[HSE] monoclinic HfO2 (space group P21/c), W on Hf's site next to a vacancy of O, charge +1, spin 1/2, on the O site with 4 Hf at a mean 2.20 Å, about C1 symmetry, nucleus: Hf with 6 O at 2.03 to 2.25 Å, 3.38 Å from the atom with the most spin (remark: hardly checked against measurements for such a metal; the isotropic part lacks core polarization): ¹⁷⁷Hf HFC principal value Aii (lowest in magnitude) = -7.08 MHz, intermediate-magnitude principal value of the ¹⁷⁷Hf hyperfine tensor = -7.83 MHz, ¹⁷⁷Hf principal hyperfine coupling constant (largest in magnitude) = -11.4 MHz